Simulation summary

Formula  Space group  Case  Method  Remark  Result
amorphous InGaZnO4 (cooled at 270 K/ps)  -  O atom (of a hydroxyl; neighbours In at 2.15 Å (which has 5 O), In at 2.19 Å (6 O); H at 0.972 Å; 0.97 Å from the defect) at interstitial H (charge +1; as a hydroxyl; nearest metals Zn at 2.6 Å, In at 2.6 Å, In at 2.7 Å, Ga at 3.4 Å and Ga at 3.4 Å)  r2SCAN ΔSCF  a learned potential made the glass; without the cell's charged background, about 0.2 eV higher per unit of positive charge  O 1s XPS binding energy shift vs. the mean over O atoms in the defect-free film 1.73 eV
amorphous 5:1:3 indium-gallium-zinc oxide  -  O atom (of a hydroxyl; neighbours Zn at 1.96 Å (which has 4 O), In at 2.20 Å (6 O), In at 2.63 Å (6 O); H at 0.997 Å; 1.0 Å from the defect) at interstitial H (charge +1; as a hydroxyl; nearest metals Zn at 2.4 Å, In at 2.5 Å, In at 2.8 Å, In at 3.0 Å and In at 3.1 Å)  LAK ΔSCF on r2SCAN geometries  a learned potential made the glass; without the cell's charged background, about 0.2 eV higher per unit of positive charge  O 1s XPS binding energy shift vs. the mean over O atoms in the defect-free film 1.06 eV
hexagonal La2O3  P-3m1  N_O–Vac_O pair, charge -1, on the O site with 6 La at 2.73 Å and the O site with 4 La at 2.37 to 2.45 Å, atom: O with 6 La at 2.65 to 2.83 Å and 1 N at 3.25 Å, 3.3 Å from the defect  HSE06 ΔSCF on r2SCAN geometries  such values missed their lab check  oxygen 1s core-electron binding energy minus its value at the same site in the defect-free lattice -0.16 eV; O 1s BE shift referenced to the mean over O sites in the pristine host -0.43 eV
HfO2/SiO2:N/Si(001)  -  O atom (bonded to 4 Hf at 2.04 to 2.25 Å; 4.5 Å into the amorphous HfO2 from the SiO2/HfO2 interface nearest the channel's upper face) in a stack  HSE06 ΔSCF  atoms' shifts narrowly missed their lab check; one small model of the interface; includes this model's interface dipole  O 1s CLS (ref. mean BE inside a-SiO2 on the upper channel surface) -0.94 eV
O-enriched TiN(001)/monoclinic ZrO2(010)/TiN(001) heterostructure (O excess of 5.5 nm⁻²)  -  O atom (bonded to 1 Al at 1.85 Å and 3 Zr at 2.27 to 2.29 Å; bonded to the added Al; 4.4 Å into the monoclinic ZrO2(010) from the electrode's outer plane) at Al on Zr's site (3.4 Å into the monoclinic ZrO2(010) from the electrode's outer plane) in a stack  PBEsol ΔSCF on r2SCAN geometries  atoms' shifts narrowly missed their lab check; one small model of the interface; includes a wider rearrangement of the stack; atoms move off their sites  O 1s core-level shift relative to the same atom in the defect-free structure 0.61 eV; O 1s initial-state shift referenced to the same atom without the defect 0.31 eV; ΔE_B^final(O 1s), screening term only, vs. the same atom without the defect 0.30 eV
HfO4Zr  Pc  W_Hf–Vac_Hf pair, polar orthorhombic phase, Hf and Zr in alternate (001) planes, charge -2, atom: O with 1 W at 1.77 Å and 1 Zr at 2.29 Å, 1.8 Å from the defect  r2SCAN ΔSCF  such values missed their lab check  oxygen 1s core-electron binding energy minus its value at the same site in the defect-free lattice 0.72 eV; O 1s BE shift referenced to the mean over O sites in the pristine host 0.50 eV; initial-state contribution to the O 1s core-level shift relative to the same site in the perfect crystal 1.22 eV; final-state term of the O 1s CLS (referenced to the equivalent site in the defect-free bulk) -0.50 eV
amorphous Ga2O3  -  O atom (neighbours Ga at 1.77 Å (which has 4 O), Ga at 1.89 Å (5 O), Ga at 1.96 Å (3 O); 3.34 Å from the defect) at an O vacancy holding one H (charge -1; as H on metal; the missing O was bonded to 3 Ga; nearest metals Ga at 1.7 Å, Ga at 1.9 Å, Ga at 2.3 Å, Ga at 3.4 Å and Ga at 3.6 Å)  r2SCAN ΔSCF  not checked against measurements; a learned potential made the glass; metals trap two of the electrons, and in HSE06 such forms are almost never as stable as charge +1; without the cell's charged background, about 0.2 eV higher per unit of positive charge  O 1s XPS binding energy shift vs. the mean over O atoms in the defect-free film -0.83 eV
amorphous 2:1:3 indium-gallium-zinc oxide  -  O atom (neighbours Zn at 1.94 Å (which has 4 O), In at 2.10 Å (6 O), In at 2.13 Å (6 O), In at 2.32 Å (6 O)), quenched sample no. 1, free of defects  LAK ΔSCF on r2SCAN geometries  not checked against measurements; a learned potential made the glass  O 1s XPS binding energy shift vs. the mean over O atoms in the defect-free film -0.30 eV
α-quartz O2Si  P3221  C_Si–H_i pair, charge -1, atom: O with 1 Si at 1.55 Å, 1.7 Å from the defect  PBEsol ΔSCF on r2SCAN geometries  such values missed their lab check  O 1s core-level shift (CLS) referenced to the ideal bulk crystal -4.43 eV
amorphous In-Ga-Zn oxide (In:Ga:Zn = 3:1:2)  -  O atom (neighbours In at 2.10 Å (which has 5 O), In at 2.18 Å (6 O), In at 2.25 Å (5 O), In at 2.32 Å (5 O); 1.45 Å from the defect) at an O vacancy holding one H (charge -1; as H on metal; the missing O was bonded to 3 In and 1 Zn; nearest metals Zn at 1.7 Å, In at 2.1 Å, In at 2.4 Å, In at 2.5 Å and In at 3.5 Å)  HSE06 ΔSCF on r2SCAN geometries  not checked against measurements; a learned potential made the glass; it may ionize in a larger cell; metals trap two of the electrons, and in HSE06 such forms are almost never as stable as charge +1; without the cell's charged background, about 0.2 eV higher per unit of positive charge  O 1s XPS binding energy shift vs. the mean over O atoms in the defect-free film -0.52 eV
clean (111) surface of rhodium  -  O atom (bonded to C, and to 2 Rh of the surface) of intact adsorbed acetone, θ = 1.01 nm⁻²  RPBE ΔSCF on r2SCAN+rVV10 geometries  not checked against measurements  core-level O 1s binding-energy shift (relative to O bonded to C in gaseous acetone, after adding the adsorbate-free surface's work function) -2.29 eV
amorphous 1:1:2 indium-gallium-zinc oxide  -  O atom (neighbours Ga at 1.91 Å (which has 3 O), Zn at 2.11 Å (4 O), In at 2.12 Å (5 O), In at 2.31 Å (6 O); 2.36 Å from the defect) at an O vacancy (charge 0; the missing O was bonded to 1 In, 1 Ga and 1 Zn; nearest metals Ga at 1.4 Å, In at 1.8 Å, Zn at 2.4 Å, Zn at 3.2 Å and Zn at 3.3 Å)  r2SCAN ΔSCF  not checked against measurements; a learned potential made the glass  O 1s XPS binding energy shift vs. the mean over O atoms in the defect-free film -0.62 eV
amorphous In-Ga-Zn oxide (In:Ga:Zn = 10:1:1)  -  O atom (of a hydroxyl; neighbours Zn at 2.08 Å (which has 4 O), In at 2.18 Å (5 O), In at 2.35 Å (6 O); H at 0.985 Å; 0.99 Å from the defect) at interstitial H (charge +1; as a hydroxyl; nearest metals In at 2.5 Å, In at 2.7 Å, Zn at 2.7 Å, In at 2.9 Å and In at 3.1 Å)  HSE06 ΔSCF on r2SCAN geometries  a learned potential made the glass; without the cell's charged background, about 0.2 eV higher per unit of positive charge  O 1s XPS binding energy shift vs. the mean over O atoms in the defect-free film 1.93 eV
amorphous HfO2 on amorphous In3GaZn2O8  -  O atom (bonded to 1 Zn at 1.96 Å and 3 In at 2.12 to 2.37 Å; 6.4 Å into the amorphous In3GaZn2O8 from the interface) in a stack  HSE06 ΔSCF  atoms' shifts narrowly missed their lab check; one small model of the interface  O 1s chemical shift from the average binding energy in the bulk-like region of the amorphous In3GaZn2O8 -0.08 eV
SiO2/strained-Si0.75Ge0.25(001) (in-plane lattice constant of Si)  -  O atom (bonded to 2 Si at 1.65 Å with an angle of 147°; 4.2 Å from the defect's centre; 0.2 Å into the Si0.75Ge0.25 from the interface) at interstitial H (charge -1; 0.2 Å into the amorphous SiO2 from the interface) in a stack  PBEsol ΔSCF on HSE06 geometries  atoms' shifts narrowly missed their lab check; one small model of the interface; the alloy is an ordered stand-in  O 1s core-level shift relative to the same atom in the defect-free structure -0.31 eV; O 1s initial-state shift referenced to the same atom without the defect -0.34 eV; ΔE_B^final(O 1s), screening term only, vs. the same atom without the defect 0.03 eV
non-crystalline In-Ga oxide of metal composition In:Ga = 3:1  -  O atom (of a hydroxyl; neighbours In at 2.10 Å (which has 4 O), In at 2.21 Å (6 O); H at 0.983 Å; 0.98 Å from the defect) at interstitial H (charge -1; as a hydroxyl; nearest metals In at 2.6 Å, In at 2.8 Å, In at 2.8 Å, In at 2.9 Å and Ga at 3.0 Å)  HSE06 ΔSCF on r2SCAN geometries  a learned potential made the glass; the structure isn't a minimum in HSE06; it may ionize in a larger cell; metals trap two of the electrons, and in HSE06 such forms are almost never as stable as charge +1; includes a lasting rearrangement of the glass; without the cell's charged background, about 0.2 eV higher per unit of positive charge  O 1s XPS binding energy shift vs. the mean over O atoms in the defect-free film 0.35 eV
β-N4Si3  -  O_N–P_Si pair, charge -2, on the N site with 3 Si at 1.73 Å, atom: O with 2 Si at 1.63 Å, part of the defect  r2SCAN ΔSCF  such values missed their lab check  O 1s binding energy minus that of oxygen substituting for nitrogen in charge state +1 -3.37 eV; initial-state term of ΔE_B(O 1s) (reference: O on the N site, defect charge +1) -3.74 eV; final-state contribution to the O 1s core-level shift relative to O on the N site in charge state +1 0.37 eV
TiN(111), with a full layer of O in the places of the next N, and H on one O in three  -  O atom (in HO2; bonded to H and O, and to Ti of the surface) of reacted O2 (turned into HO2 (with H from the slab, on Ti)), coverage 1.08 per nm²  RPBE ΔSCF on r2SCAN+rVV10 geometries  not checked against measurements; an idealized termination; other products may be lower  O 1s binding energy shift relative to O bonded to 2 H in gas-phase H2O, with the work function of the adsorbate-free surface added -3.36 eV
atomistic model 2 of SiO2 on the (001) surface of silicon  -  O atom (bonded to 2 Si at 1.67 to 1.68 Å with an angle of 142°; 2.9 Å from the defect's centre; 2.0 Å into the Si from the interface) at a regular Si-Si bond with added 2 H (charge 0; 1.3 Å into the Si from the interface) in a stack  r2SCAN ΔSCF on HSE06 geometries  atoms' shifts narrowly missed their lab check; one small model of the interface; atoms move off their sites; the named bond stays whole, and another breaks  O 1s core-level shift relative to the same atom in the defect-free structure -0.04 eV
amorphous 5:1:6 indium-gallium-zinc oxide  -  O atom (neighbours Zn at 2.01 Å (which has 5 O), In at 2.12 Å (6 O), In at 2.17 Å (6 O), In at 2.23 Å (5 O); 2.52 Å from the defect) at an O vacancy holding two H (charge 0; as two H on metals; the missing O was bonded to 1 In, 1 Ga and 1 Zn; nearest metals Zn at 1.9 Å, Ga at 1.9 Å, In at 2.3 Å, Zn at 3.4 Å and Zn at 3.5 Å)  r2SCAN ΔSCF  not checked against measurements; a learned potential made the glass  O 1s XPS binding energy shift vs. the mean over O atoms in the defect-free film -0.39 eV
amorphous 1:2:1 indium-gallium-zinc oxide  -  hydroxyl's O at interstitial H (charge +1)  LAK ΔSCF on r2SCAN geometries  a learned potential made the glass; without the cell's charged background, about 0.2 eV higher per unit of positive charge; some sites include a lasting rearrangement of the glass  avg. ΔBE(O 1s) (15 sites, vs. mean O BE of the defect-free film) 1.48 eV; O 1s chemical shift with respect to the average O 1s binding energy in the defect-free film, lowest of 15 sites 0.92 eV; O 1s core-level binding energy shift relative to the O average in the defect-free film (maximum over 15 sites) 2.46 eV
a-Al2O3-coated a-SiO2  -  O atom (bonded to 3 Al at 1.73 to 1.88 Å; 3.7 Å from the defect's centre; 5.4 Å into the amorphous Al2O3 from the interface) at an O vacancy (charge 0; 4.4 Å into the amorphous Al2O3 from the interface) in a stack  PBEsol ΔSCF on HSE06 geometries  atoms' shifts narrowly missed their lab check; one small model of the interface; includes a wider rearrangement of the stack; atoms move off their sites  O 1s core-level shift relative to the same atom in the defect-free structure 0.77 eV; O 1s initial-state shift referenced to the same atom without the defect 0.73 eV; ΔE_B^final(O 1s), screening term only, vs. the same atom without the defect 0.04 eV
amorphous 2:1:1 indium-gallium-zinc oxide  -  O atom (of a hydroxyl; neighbours Ga at 1.96 Å (which has 4 O), Ga at 2.20 Å (5 O), In at 2.37 Å (5 O); H at 0.976 Å; 0.98 Å from the defect) at interstitial H (charge -1; as a hydroxyl; nearest metals Ga at 2.5 Å, Ga at 2.6 Å, In at 2.8 Å, Ga at 3.1 Å and Ga at 3.1 Å)  HSE06 ΔSCF on r2SCAN geometries  a learned potential made the glass; it may ionize in a larger cell; metals trap two of the electrons, and in HSE06 such forms are almost never as stable as charge +1; includes a lasting rearrangement of the glass; without the cell's charged background, about 0.2 eV higher per unit of positive charge  O 1s XPS binding energy shift vs. the mean over O atoms in the defect-free film 1.47 eV
0.25 ML O(hcp)/Ru(0001)-(2×2)  -  O atom (bonded to H and C; donating an H bond to O) of intact adsorbed tBuCOOH, θ = 0.99 nm⁻²  r2SCAN ΔSCF on r2SCAN+rVV10 geometries  not checked against measurements  core-level O 1s binding-energy shift (relative to O bonded to H and C in gaseous tBuCOOH, after adding the adsorbate-free surface's work function) -1.37 eV; initial-state part of the O 1s shift (relative to O bonded to H and C in gaseous tBuCOOH, after adding the adsorbate-free surface's work function) 1.06 eV; final-state (screening) part of the O 1s shift (relative to O bonded to H and C in gaseous tBuCOOH, after adding the adsorbate-free surface's work function) -2.43 eV
metal-insulator-metal stack (amorphous Al2O3, TiN(001) electrodes)  -  O atom (bonded to 2 Al at 1.76 to 1.79 Å and 1 Ti at 2.18 Å; 2.1 Å into the amorphous Al2O3 from the electrode's outer plane) in a stack  r2SCAN ΔSCF  atoms' shifts narrowly missed their lab check; one small model of the interface; the stack has a lower, rebuilt form; the shift's zero is unsure by a few tenths of an eV  O 1s BE shift (reference: mean peak position in amorphous Al2O3, 3–5.5 Å from the metal) -1.56 eV
alpha-Al2O3  -  Si_Al–Vac_Al pair, charge -2, atom: O with 3 Al at 1.76 to 1.84 Å, 2.1 Å from the defect  PBEsol ΔSCF on r2SCAN geometries  such values missed their lab check  O 1s core-level shift (CLS) referenced to the ideal bulk crystal -1.64 eV
rutile GeO2  P42/mnm  vacancy of O, charge +2, atom: O with 3 Ge at 1.82 to 2.14 Å, 2.2 Å from the defect  r2SCAN ΔSCF  such values missed their lab check  O 1s core-level shift (CLS) referenced to the ideal bulk crystal 1.16 eV; initial-state term of ΔE_B(O 1s) (defective minus perfect crystal) 1.32 eV; screening contribution to the O 1s binding-energy shift with respect to the pristine crystal -0.16 eV
bare Si(100), with buckled dimers (p(2×2))  -  O atom (bonded to H and C) of intact adsorbed acetic acid, coverage 0.85 per nm²  PBEsol ΔSCF on r2SCAN+rVV10 geometries  not checked against measurements  change in oxygen 1s binding energy from that of oxygen bonded to hydrogen and carbon in AcOH vapor -2.94 eV
amorphous HfO2 on amorphous InGaZnO4  -  O atom (bonded to 1 Zn at 1.92 Å and 2 In at 2.06 to 2.10 Å; 3.2 Å from the defect's centre; 4.6 Å into the amorphous InGaZnO4 from the interface) at an O vacancy (charge 0; 5.2 Å into the amorphous InGaZnO4 from the interface) in a stack  r2SCAN ΔSCF on HSE06 geometries  atoms' shifts narrowly missed their lab check; one small model of the interface  O 1s core-level shift relative to the same atom in the defect-free structure -0.30 eV
amorphous In-Ga oxide (In:Ga = 1:1)  -  O atom (neighbours Ga at 1.84 Å (which has 5 O), In at 2.10 Å (5 O), In at 2.14 Å (6 O)), defect-free, quenched sample 2  LAK ΔSCF on r2SCAN geometries  not checked against measurements; a learned potential made the glass  O 1s XPS binding energy shift vs. the mean over O atoms in the defect-free film 0.13 eV
clean NiAl(110) surface  -  O atom (bonded to 2 O) of intact adsorbed O3, θ = 1.08 nm⁻²  RPBE ΔSCF on r2SCAN+rVV10 geometries  not checked against measurements; at best metastable, as a reacted form is lower  core-level O 1s binding-energy shift (relative to O bonded to 2 O in gaseous O3, after adding the adsorbate-free surface's work function) -10.45 eV
amorphous 2:1:2 indium-gallium-zinc oxide  -  O atom (of those within 4 Å) whose 1s level changes most at an O vacancy holding two H (charge 0)  LAK ΔSCF on r2SCAN geometries  not checked against measurements; a learned potential made the glass; some sites include a lasting rearrangement of the glass  avg. ΔBE(O 1s) (4 sites, vs. mean O BE of the defect-free film) 0.00 eV; O 1s chemical shift with respect to the average O 1s binding energy in the defect-free film, lowest of 4 sites -0.78 eV; O 1s core-level binding energy shift relative to the O average in the defect-free film (maximum over 4 sites) 0.74 eV; 1σ spread of the O 1s core-level binding-energy shift over 4 sites 0.63 eV